formula & symmetry & system & theory & result \\
\hline
hexagonal Hf5Si3 & P6_3/mcm, no. 193 & - & PBEsol & optical reflectivity at a wavelength of 589 nm 53.41 %; refractive index at 193 nm 2.260; optical extinction coefficient at a wavelength of 193 nm 2.543 \\
hexagonal AlAs3B2 & P6_3mc, no. 186 & constrained to the AlB2P3 lattice & PBEsol & optical reflectivity at a wavelength of 589 nm 30.74 %; refractive index at 589 nm 3.449; optical extinction coefficient at a wavelength of 589 nm 0.356; refractive index at 193 nm 1.915; optical extinction coefficient at a wavelength of 193 nm 3.229 \\